Task: estimate the DFT-r2SCAN result for vacancy-assisted Nb migration in ruthenium monosilicide (Pm-3m) (on Si's site, paired with a vacancy of Si).
Answer: Bader charge of Nb (at the transition state) 1.35 e, magnetic moment of Nb (at the transition state) 0 μB, relaxation volume (at the transition state) 7.8 Å³, shortest Nb-Ru distance (at the transition state) 2.30 Å and shortest Nb-Si distance (at the transition state) 2.92 Å

Task: estimate the DFT-r2SCAN result for Nb on Hf's site next to interstitial F in monoclinic HfO2 (P21/c) (charge 0, atom: Nb with 7 O at 1.90 to 2.26 Å, part of the defect).
Answer: Bader charge of Nb (ground state) 2.81 e